scandium oxychloride [#166] by r2SCAN+rVV10 -> ΔE_f -3.3 eV atom⁻¹ [measured: ScOCl (Pmmn): formation enthalpy = -957.3 kJ/mol (298 K)]